We ran PET-OMAD-S (machine-learned potential) on Ta substituting for Ti (TaTi) (site 3 of 3) in ordered BeHf<sub>0.25</sub>Ti<sub>0.75</sub>Si in P2/m (1 in 6) and found that its substitution energy is 0.53 eV.
When a hexagonal lanthanum oxysulfide(11-20) slab (6.0 Å film) is calculated with PBEsol+D3, the ionization energy is 3.79 eV.
We ran PBEsol on anti-NiAs-type niobium nitride and found that its lattice constant a is 2.958 Å, its lattice constant c is 5.511 Å, its density is 8.499 g/cm³, its mean distance to the nearest neighbour is 2.195 Å and its shortest distance between two atoms is 2.195 Å. Experimentally, it has a = 2.968, c = 5.535 Å (δ (NbN II), hexagonal, X-ray powder diffraction). Experimentally, NbN (NaCl type, Fm-3m) has a density of 8.4 g/cm³.
When the (100) surface of Ni2GeSi in Pmn21 (6.7 Å film) is calculated with PBEsol, the mean distance to the nearest neighbour is 2.276 Å, the distance between the film's outermost nuclei is 5.165 Å and the shortest distance between two atoms is 2.229 Å.
We ran PBE on an ordered Hf<sub>0.5</sub>Ti<sub>0.5</sub>O<sub>2</sub>(100) slab in P-42<sub>1</sub>m (4.8 Å film) and found that its electron affinity is 4.15 eV.
We ran LDA on CrZn<sub>3</sub>As<sub>2</sub>Cl<sub>2</sub> in Cmm2 and found that its density of states within about 0.4 eV of the Fermi level is 0.228 states/eV per atom, its spin polarisation near the Fermi level is 84.65 % and its largest spin moment on one atom is 3.940 μB.
When a calcium nitride bromide(11-20) slab in R-3m (7.3 Å film) is calculated with PBEsol, the surface energy is 0.85 J/m².
We ran LDA+U on Pb substituting for Bi (PbBi) in BiFe<sub>2</sub>AlO<sub>6</sub> in R3 (1 in 4) and found that its net spin moment of the cell is 1 μB and its largest spin moment on one atom is 4.101 μB.